Calculations on a P vacancy near the interface of Al2O3 on In-terminated InP(001) (8.0 Å into the InP from interface 1, the upper cation-terminated (001) face of InP against Al2O3, at a site bonded to 4 In) with HSE (remark: one site in one model; shallow levels aren't counted) yield a lowest-energy charge state with the Fermi level at the InP valence band edge of 1 e and a stable charge state at the CBM of InP of -1 e.
With HSE06 on r2SCAN+rVV10 geometries, we obtain for perovskite SrZrO3 with 1 Ca for Zr and 1 O vacancy in 8 formula units (lowest arrangement found, stress-free, space group P1) (remark: not checked against measurements) a computed electronic band gap of 4.25 eV.
With r²SCAN, we obtain for Br on N's site in GaAl7N8 (Cm) (an ordered alloy, on the 4b site with 3 Al + 1 Ga neighbours at a mean 1.90 Å) a Bader charge on Br for defect charge state q = +2 of -0.85 e, a Bader charge on Br for defect charge state q = +1 of -0.90 e and a Bader charge on Br for defect charge state q = 0 of -0.88 e.
Calculations on the gas-phase ligand exchange MoHCl3 + SiH4 → MoH2Cl2 + SiH3Cl with transition-state theory with Eckart tunneling on ωB97M-V//ωB97X-D3(BJ) (remark: not checked against measurements) yield a log₁₀ of the second-order rate constant (cm³ molecule⁻¹ s⁻¹) in the infinite-pressure limit at 100 °C of -26.0, a log₁₀ of the second-order rate constant (cm³ molecule⁻¹ s⁻¹) in the infinite-pressure limit at 200 °C of -23.3, a log₁₀ of the second-order rate constant (cm³ molecule⁻¹ s⁻¹) in the infinite-pressure limit at 300 °C of -21.4 and a log₁₀ of the second-order rate constant (cm³ molecule⁻¹ s⁻¹) in the infinite-pressure limit at 400 °C of -20.1.
With HSE06 ΔSCF on r2SCAN geometries, we obtain for an O atom (neighbours Ga at 1.89 Å (which has 4 O), Ga at 1.91 Å (4 O), Ga at 2.01 Å (5 O); 1.68 Å from the defect) at an O vacancy (charge +2; the missing O was bonded to 3 Ga; nearest metals Ga at 1.6 Å, Ga at 2.0 Å, Ga at 2.1 Å, Ga at 3.6 Å and Ga at 3.6 Å) in amorphous Ga2O3 (a-Ga2O3) (remark: not checked against measurements; a learned potential made the glass; includes a lasting rearrangement of the glass; without the cell's charged background, about 0.2 eV higher per unit of positive charge) an EB(O 1s) − ⟨EB(O 1s, defect-free film)⟩ of 0.08 eV.
With HSE, we obtain for a lead substitutional on zinc in wurtzite ZnO (P63mc, hexagonal) (charge +1, spin 1/2, about C3v symmetry, nucleus: O with 4 Zn at 1.98 to 2.02 Å, 3.16 Å from the atom with the most spin) a ¹⁷O Fermi contact term of -3.29 MHz, an anisotropic part b of the ¹⁷O hyperfine interaction (A∥ = a_iso + 2b) of -1.75 MHz, an electric quadrupole interaction constant eQV_zz/h of O-17 of 0.39 MHz, an asymmetry of the EFG tensor of 0.00, a N↑ − N↓ in the atom's Voronoi cell of 0.010 electrons and an integrated p spin density inside the atomic PAW sphere of 0.007 electrons.
Calculations on the reaction IrCp(CO)2* → IrCp(CO)* + CO* on Ir(111) precovered with 1.2 (Cp) per nm² (in-plane cell area 1.61 nm²) with rev-vdW-DF2 (remark: this method missed its lab check on clean surfaces' barriers) yield an apparent activation energy relative to the gas-phase reactant of -2.94 eV.
Calculations on Mo(110)/m-HfO2(010)/Mo(110) stack with an interstitial O (in m-HfO2, 3.5 Å from the electrode surface plane at interface 1, areal density 9.4×10¹³ cm⁻²) with r²SCAN (remark: one site in one model; the defect moves or rebonds away from this site; only one void was searched; not checked against measurements) yield a defect formation energy for electrons exchanged with the electrode Fermi level, with respect to O2 molecules of -4.69 eV.